First-principles data

* an O dangling bond (backed by two Hf) near the interface of amorphous HfO2 on monolayer WS2, 1.2 Å into the amorphous HfO2 from interface 1, total charge 0, reaction: O-H + H′2 → O-H′ + HH′: RPBE (remark: one path at one site in one model; not checked against measurements) initial-state energy relative to the isolated neutral passivated site and gas-phase H<sub>2</sub> 0.65 eV, saddle-point energy measured from the neutral passivated site and a gas-phase H<sub>2</sub> molecule at infinite separation 1.95 eV, final-state energy relative to the isolated neutral passivated site and gas-phase H<sub>2</sub> 0.65 eV
* an N dangling bond (backed by three Ga) near the interface of SiO2 on the polar faces of GaN, 0.8 Å into the GaN from interface 2, the N face, (000-1), of GaN against SiO2, total charge 0, reaction: N-H + H′2 → N-H′ + HH′: r2SCAN+rVV10 (remark: one path at one site in one model; not checked against measurements) initial-state energy relative to the isolated neutral passivated site and gas-phase H<sub>2</sub> -0.12 eV, saddle-point energy measured from the neutral passivated site and a gas-phase H<sub>2</sub> molecule at infinite separation 1.99 eV, final-state energy relative to the isolated neutral passivated site and gas-phase H<sub>2</sub> -0.12 eV
* SiO<sub>2</sub> on Si<sub>0.75</sub>Ge<sub>0.25</sub>(110) coherently strained to Si, Si dangling bond (backed by three Si, a centre of the Pb family) near the interface, 0.9 Å into the Si0.75Ge0.25 from interface 1, total charge 0, reaction: Si-H + H′2 → Si-H′ + HH′: r2SCAN+rVV10 (remark: one path at one site in one model; the same calculation in HSE06 missed its lab check) initial-state energy relative to the isolated neutral passivated site and gas-phase H<sub>2</sub> -0.08 eV, saddle-point energy measured from the neutral passivated site and a gas-phase H<sub>2</sub> molecule at infinite separation 2.53 eV, final-state energy relative to the isolated neutral passivated site and gas-phase H<sub>2</sub> -0.06 eV